Simulation summary

Ba2HfO4 (space group I4/mmm); r²SCAN; ab-plane hole mass: 3.4 m_0; hole effective mass along the c axis: 0.94 m_0
Rb3CaV2O8 (space group C2/m); r²SCAN; m*h,b: 4.9 m_0; mh* (2° from a): 5.9 m_0; hole effective mass at 2 degrees from the direction perpendicular to the ab plane: 20 m_0
monoclinic Rb2Pu3RuO12 (space group No. 3); r²SCAN; hole effective mass along [10−1]: 2.6 m_0; hole mass mh at 21 degrees from [101]: 5.8 m_0
triclinic ZnInGaTe2S2 (space group No. 1); r²SCAN+rVV10; hole mass mh at 16 degrees from [01−1]: 0.33 m_0; mh* (9° from a): 2.1 m_0; mh* (18° from b*): 4.1 m_0
C8H10O4 (space group P-1); r²SCAN+rVV10; hole effective mass at 17° from the normal to the bc plane: 0.88 m_0; valence-band hole effective mass at an angle of 8° to c: 5.2 m_0; mh* (12° from b*): 7.6 m_0
monoclinic K3Bi2InS6 (space group No. 12); r²SCAN+rVV10; m*h,b: 0.84 m_0; effective mass of holes in the a direction: 0.91 m_0
monoclinic K3U2VTe6 (space group No. 12); r²SCAN+rVV10; m*h,b: 0.84 m_0; hole effective mass at 10° from the normal to the bc plane: 3.5 m_0; valence-band hole effective mass at an angle of 10° to c: 10 m_0
rhombohedral cadmium metastannate; r²SCAN; ab-plane hole mass: 6.6 m_0; hole effective mass along the c axis: 2.0 m_0